First-principles data

Q: What does r2SCAN meta-GGA give for SiC [P3m1, No. 156] (uniaxial strain ε = +2% along [0001])?
A: The reciprocal of the direction-averaged inverse hole effective mass is 0.565 m_e.
Measurements on unstrained SiC (phase not stated) find a hole mass of 1 m_e (mean value).

Q: What does MACE-MPA-0+D3(BJ) (machine-learned potential) give for SnAl<sub>2</sub>MgO<sub>6</sub> [P-3m1, No. 164]?
A: The atomic volume is 11 A^3/atom.

Task: estimate the PBE0 result for CrCsP<sub>2</sub>Se<sub>7</sub> [C2, No. 5] (uniaxial strain ε = +0.5% along [100]).
Answer: largest atomic spin magnetic moment 3.155 μ_B

Q: What does optB86b-vdW give for GeInSb<sub>3</sub>S<sub>7</sub> [P3m1, No. 156] (using the GeBiSb<sub>3</sub>S<sub>7</sub> cell parameters)?
A: The conduction-band effective mass is 0.24 m_e.

Q: What does r2SCAN meta-GGA give for SiCO4 [P2] (+4.5% biaxial strain in the (001) plane)?
A: The computed E<sub>g</sub>^dir is 6.719 eV.

Task: estimate the PET-MAD-S 1.6+D3(BJ) (machine-learned potential) result for AlBAs<sub>2</sub> [P-6m2, No. 187] (remark: doubtful: it relaxed to a cell whose proportions differ from the given one's by over 8%).
Answer: atomic volume 23 A^3/atom

Task: estimate the DFT (PBEsol) result for CdHgTe2 [P3m1] (+1% uniaxial strain along [11-20], other dimensions held).
Answer: computed E<sub>g</sub> 0.0 eV

Task: estimate the DFT (PBE) result for ordered Ge<sub>0.5</sub>Si<sub>0.5</sub>O<sub>2</sub> [Cc, No. 9] (-0.8% (001) biaxial strain) (remark: doubtful).
Answer: average nearest-neighbor distance ⟨d<sub>NN</sub>⟩ 1.662 Å and largest O–ligand distance in the first coordination shell 1.771 Å

Task: estimate the PBE+D3(BJ) result for ordered WS<sub>1.5</sub>Se<sub>0.5</sub> [P3m1, No. 156] (uniaxial strain ε = +2% along [11-20]).
Answer: lattice parameter a 3.190 Å, unit cell dimension c 12.26 Å, calculated density 8.244 g cm⁻³, average nearest-neighbor distance ⟨d<sub>NN</sub>⟩ 2.425 Å, shortest S–neighbor distance in the first coordination shell 2.401 Å and largest S–ligand distance in the first coordination shell 2.425 Å

Task: estimate the PBE+D3(BJ) result for ordered NbW<sub>0.5</sub>Mo<sub>0.5</sub>Se<sub>4</sub> [Imm2, No. 44] ((010) biaxial strain, ε<sub>∥</sub> = +3%, ε<sub>⊥</sub> = 0).
Answer: strain energy 22.21 meV per atom and half-trace of the in-plane stress tensor (compression negative) 5.641 GPa

Q: What does DFT (PBEsol) give for Pb2HfNbO6 [P4/mmm] (+2.25% biaxial strain in the (100) plane)?
A: The unit cell dimension c is 8.329 Å, the calculated density is 9.300 g cm⁻³, the average nearest-neighbor distance ⟨d<sub>NN</sub>⟩ is 2.207 Å, the shortest Hf–neighbor distance in the first coordination shell is 2.011 Å, the largest Hf–ligand distance in the first coordination shell is 2.123 Å and the strain perpendicular to the (100) plane is -1.273 %.

Q: What does PET-MAD-S 1.6 (machine-learned potential) give for CuAu-ordered In<sub>0.5</sub>Ga<sub>0.5</sub>Sb?
A: The atomic volume is 32 A^3/atom.

Q: What does DFT (PBEsol) give for ZnSe [P6<sub>3</sub>mc, No. 186] (using the ZnS cell parameters)?
A: The computed E<sub>g</sub>^dir is 1.908 eV.
In the lab, unstrained ZnSe (F-43m) shows a band gap of 2.82 eV.

Task: estimate the PBE0 result for A-type Y<sub>2</sub>O<sub>3</sub> [P-3m1, No. 164] (at 5 gigapascals).
Answer: computed E<sub>g</sub>^dir 6.872 eV
Measurements on Y2O3 (cubic, Ia-3) at ambient pressure find a band gap of 5.6 eV.

Task: estimate the MACE-MPA-0 (machine-learned potential) result for wurtzite BeO (+1.6% (10-10) biaxial strain) (remark: without LO-TO splitting).
Answer: maximum zone-center phonon frequency (no LO-TO splitting) 845 cm⁻¹
Experimentally, unstrained BeO (bromellite, P63mc) has a highest zone-centre phonon of 1097 cm⁻¹ (Raman).

Task: estimate the r2SCAN meta-GGA result for ordered Na<sub>0.5</sub>Li<sub>0.5</sub>MgF<sub>3</sub> [Amm2, No. 38] (at 10 gigapascals).
Answer: atomic volume 9 A^3/atom